{"formula": "wurtzite ZnO", "sg": "P63mc", "case": "Sn on Zn's site next to a vacancy of Zn, charge +2, spin 1, about Cs symmetry, nucleus: Zn with 4 O at 1.97 to 1.98 Å, 3.55 Å from the atom with the most spin, mean of 2 alike", "xc": "r²SCAN on HSE06 geometries", "CQ(⁶⁷Zn) [MHz]": -0.85, "spin density integrated over the atom's Voronoi cell [electrons]": 0.002}